harmonic transition-state theory on optB88-vdW//rev-vdW-DF2 gives decomposition of adsorbed Al(C2H5)3I to adsorbed Al(C2H5)2I and adsorbed C2H5 on Al-terminated θ-CuAl2(001) (remark: the same calculation in rev-vdW-DF2 missed its lab check on barriers; the saddle is mainly another motion than the bond's breaking) a log10 of the forward rate constant in s⁻¹ (200 °C) of 8.1, a log10 of the forward rate constant in s⁻¹ (300 °C) of 8.8, a log10 of the forward rate constant in s⁻¹ (400 °C) of 9.3 and a log10 of the backward rate constant in s⁻¹ (300 °C, per site at unit coverages) of 4.6. harmonic transition-state theory on rev-vdW-DF2 gives NHN* dissociation to NH* + N* at the (10-11) surface of ruthenium (remark: this method missed its lab check on barriers) a log10 of the forward rate constant in s⁻¹ (200 °C) of 8.4, a log10 of the forward rate constant in s⁻¹ (300 °C) of 9.3, a log10 of the forward rate constant in s⁻¹ (400 °C) of 9.9 and a log10 of the backward rate constant in s⁻¹ (300 °C, per site at unit coverages) of -6.4. harmonic transition-state theory on optB88-vdW//rev-vdW-DF2 gives SiI3N(C(CH3)(NCH3))(CH3)* → SiI2N(C(CH3)(NCH3))(CH3)* + I* on the Si-terminated CoSi2(111) surface (remark: the same calculation in rev-vdW-DF2 missed its lab check on barriers; a lower, chelated state may have been missed) a log10 of the forward rate constant in s⁻¹ (200 °C) of 10.6, a log10 of the forward rate constant in s⁻¹ (300 °C) of 11.0 and a log10 of the forward rate constant in s⁻¹ (400 °C) of 11.3. harmonic transition-state theory on optB88-vdW//rev-vdW-DF2 gives O2 dissociation (O2* → 2 O*) on Rh(111) with 1.3 preadsorbed acac ligands per nm² (1.57 nm² cell, acac: acetylacetonate) (remark: the same calculation in rev-vdW-DF2 missed its lab check on clean surfaces' barriers) a log10 of the forward rate constant in s⁻¹ (200 °C) of 12.7, a log10 of the forward rate constant in s⁻¹ (300 °C) of 12.8, a log10 of the forward rate constant in s⁻¹ (400 °C) of 12.8 and a log10 of the backward rate constant in s⁻¹ (300 °C, per site at unit coverages) of -10.0. harmonic transition-state theory on rev-vdW-DF2 gives the reaction Ru(Me-amd)2(CO)* → Ru(Me-amd)2* + CO* on Ru/Si-terminated CsCl-type RuSi(110) (Me-amd: N,N'-dimethylacetamidinate) (remark: this method missed its lab check on barriers) a log10 of the forward rate constant in s⁻¹ (200 °C) of 1.0, a log10 of the forward rate constant in s⁻¹ (300 °C) of 3.2, a log10 of the forward rate constant in s⁻¹ (400 °C) of 4.8 and a log10 of the backward rate constant in s⁻¹ (300 °C, per site at unit coverages) of -0.3. harmonic transition-state theory on optB88-vdW//rev-vdW-DF2 gives the reaction Ir(Me-amd)(CO)2* + O* → Ir(CO)2* + CH3NC(CH3)(O)NCH3* on Ir(111) (Me-amd: N,N'-dimethylacetamidinate) (remark: the same calculation in rev-vdW-DF2 missed its lab check on barriers; only an estimate, as no saddle converged; further bonds break past the saddle) a log10 of the forward rate constant in s⁻¹ (200 °C, per site at unit coverages) of -3.4, a log10 of the forward rate constant in s⁻¹ (300 °C, per site at unit coverages) of -0.9, a log10 of the forward rate constant in s⁻¹ (400 °C, per site at unit coverages) of 0.9 and a log10 of the backward rate constant in s⁻¹ (300 °C, per site at unit coverages) of 7.1. harmonic transition-state theory on rev-vdW-DF2 predicts that the reaction CH3C(CH2)CH3* → CH3C(CH)CH3* + H* on Mo(110) (remark: this method missed its lab check on barriers) has a log10 of the forward rate constant in s⁻¹ (200 °C) of 9.0, a log10 of the forward rate constant in s⁻¹ (300 °C) of 9.8, a log10 of the forward rate constant in s⁻¹ (400 °C) of 10.3, a log10 of the backward rate constant in s⁻¹ (300 °C, per site at unit coverages) of 5.3 and a log10 of the reaction probability per collision from the gas (300 °C) of 0.0. harmonic transition-state theory on RPBE//rev-vdW-DF2 gives the reaction Al(CH3)2* + TiF4* → Al(CH3)2F* + TiF3* on Al-terminated γ-TiAl(110) a log10 of the forward rate constant in s⁻¹ (200 °C, per site at unit coverages) of 6.0, a log10 of the forward rate constant in s⁻¹ (300 °C, per site at unit coverages) of 7.1 and a log10 of the forward rate constant in s⁻¹ (400 °C, per site at unit coverages) of 7.8. harmonic transition-state theory on r2SCAN+rVV10//rev-vdW-DF2 predicts that the dissociation step *SiH(CH3)2 → *SiHCH3 + *CH3 on the (111) facet of Cu (remark: the same calculation in rev-vdW-DF2 missed its lab check on barriers) has a log10 of the forward rate constant in s⁻¹ (200 °C) of 0.2, a log10 of the forward rate constant in s⁻¹ (300 °C) of 2.3, a log10 of the forward rate constant in s⁻¹ (400 °C) of 3.8 and a log10 of the backward rate constant in s⁻¹ (300 °C, per site at unit coverages) of 8.1. harmonic transition-state theory on RPBE//rev-vdW-DF2 gives the elementary step SiCl4* → SiCl3* + Cl* at the Ni/Si-terminated (111) surface of NiSi (remark: the reactant is unbound in this method, so this means little) a log10 of the forward rate constant in s⁻¹ (200 °C) of 3.9, a log10 of the forward rate constant in s⁻¹ (300 °C) of 5.3 and a log10 of the forward rate constant in s⁻¹ (400 °C) of 6.4. harmonic transition-state theory on RPBE//rev-vdW-DF2 predicts that the reaction Ti(N(CH3)2)Cl2* → TiCl2* + N(CH3)2* on Si/Ti-terminated C54-TiSi2(131) (axes a < b < c) has a log10 of the forward rate constant in s⁻¹ (200 °C) of -1.6, a log10 of the forward rate constant in s⁻¹ (300 °C) of 0.7, a log10 of the forward rate constant in s⁻¹ (400 °C) of 2.3 and a log10 of the backward rate constant in s⁻¹ (300 °C, per site at unit coverages) of 0.3. harmonic transition-state theory on optB88-vdW//rev-vdW-DF2 predicts that the dissociation step *WO(C2H4)Cl3 → *WOCl3 + *C2H4 on the (110) facet of W (remark: the same calculation in rev-vdW-DF2 missed its lab check on barriers; a bond is so stretched that an adsorbate may be little more than its pieces; the barrier may be far too high, as the path may not begin at the reactant's lowest pose; only an estimate, as no saddle converged) has a log10 of the forward rate constant in s⁻¹ (200 °C) of 4.0, a log10 of the forward rate constant in s⁻¹ (300 °C) of 6.0 and a log10 of the forward rate constant in s⁻¹ (400 °C) of 7.5. harmonic transition-state theory on rev-vdW-DF2 predicts that the reaction Co(iPr-amd)* → Co(CH3CH(CH3)NC(CH3)NC(CH3)CH3)* + H* on Co/Si-terminated CoSi(100) (iPr-amd: N,N'-diisopropylacetamidinate) (remark: this method missed its lab check on barriers; the barrier may be too low, as DFT didn't follow the whole path) has a log10 of the forward rate constant in s⁻¹ (200 °C) of 2.2, a log10 of the forward rate constant in s⁻¹ (300 °C) of 4.2, a log10 of the forward rate constant in s⁻¹ (400 °C) of 5.6 and a log10 of the backward rate constant in s⁻¹ (300 °C, per site at unit coverages) of 4.4. harmonic transition-state theory on rev-vdW-DF2 predicts that surface decomposition of HCN* to CH* + N* on the Si termination of TaSi2(10-12) (remark: this method missed its lab check on barriers) has a log10 of the forward rate constant in s⁻¹ (200 °C) of 4.4, a log10 of the forward rate constant in s⁻¹ (300 °C) of 5.9, a log10 of the forward rate constant in s⁻¹ (400 °C) of 7.0 and a log10 of the reaction probability per collision from the gas (300 °C) of 0.0. harmonic transition-state theory on r2SCAN+rVV10//rev-vdW-DF2 gives the reaction Ti(CH3CH(CH3)O)2(NH3)* → Ti(CH3CH(CH3)OH)(CH3CH(CH3)O)(NH2)* on N/Ti-terminated TiN(100) (remark: the same calculation in rev-vdW-DF2 missed its lab check on barriers) a log10 of the forward rate constant in s⁻¹ (200 °C) of 2.2, a log10 of the forward rate constant in s⁻¹ (300 °C) of 4.0, a log10 of the forward rate constant in s⁻¹ (400 °C) of 5.2 and a log10 of the backward rate constant in s⁻¹ (300 °C) of 11.4. harmonic transition-state theory on RPBE//rev-vdW-DF2 gives the reaction O2* → 2 O* on Si-terminated hexagonal MoSi2(10-11) (remark: it probably has a faster way to split) a log10 of the forward rate constant in s⁻¹ (200 °C) of 13.0, a log10 of the forward rate constant in s⁻¹ (300 °C) of 13.0, a log10 of the forward rate constant in s⁻¹ (400 °C) of 13.0 and a log10 of the reaction probability per collision from the gas (300 °C) of 0.0.